Calculated properties

Formula & Symmetry & System & Functional & Remark & Effective Ea of diffusion by the Ti vacancy mechanism at 300 °C, basal plane, sum of formation and migration energies [eV] & Effective Ea of diffusion by the divacancy mechanism at 300 °C, basal plane, sum of formation and migration energies [eV] \\
\hline
Ti5Si3 (pentatitanium trisilicide) & No. 193 & Si excess of 0.2 at.% & RPBE + dilute-defect thermodynamics & the same calculation in r2SCAN missed its lab check on diffusion in compounds & 4.52 & 6.37 \\